Calculations on Fe$_3$InSn$_2$(10-10) (P6/mmm) with r²SCAN (remark: on (10−10), C next to Fe, O to Fe, In and Sn) yield an energy of CO2's fragments side by side in r2SCAN of -0.26 eV.